compound & space group & case & functional & result & expt. \\
\hline
(0 1 0) In$_3$PAs$_2$ surface & Imm2 & 12.8-Å-thick slab & PW91 & IP 4.85 eV & - \\
(0 0 1) rocksalt YS surface & - & 8.3-Å-thick slab & r2SCAN+rVV10 & work function Φ 2.31 eV & - \\
(11$\bar{2}$0) Hg$_3$Zn$_2$SeTe$_4$ surface & R3m & 4.4-Å-thick slab & r2SCAN+D4 & IP 5.41 eV & - \\
BiSbTe$_3$ & C2/m & two-dimensional structure, 1-layer slab & PBE+D3(BJ) & cleavage energy E$_{cl}$ 0.45 J m⁻² & - \\
MgCoF$_4$ & Cmmm & - & PBEsol & lowest Γ-point phonon frequency excluding acoustic modes (imaginary reported as negative) 74.13 cm^-1 & - \\
RhCoPt$_2$ & C2/m & - & MACE-MPA-0 (machine-learned potential) & average volume per atom 14.4 Å³/atom & - \\
baddeleyite (ZrO$_2$) & - & (0 0 1) surface plane, 5.2-Å-thick slab & MACE-MPA-0 (machine-learned potential) & γ$_{surf}$ 0.92 J m⁻² & ZrO2 (monoclinic, P21/c): mean surface energy 1.9 J/m² (surface enthalpy, derived from calorimetric data) \\
cubic Sc$_2$O$_3$ & Ia$\bar{3}$ & neutral Sc monovacancy (V$_{\mathrm{Sc}}$) (site 1 of 2), supercell size: 40 atoms & PBEsol & theoretical widest band gap in the vicinity of the Fermi level 3.876 eV; theoretical occupied-unoccupied gap 0.000 eV & undoped Sc2O3 (Ia-3): band gap 5.7 eV \\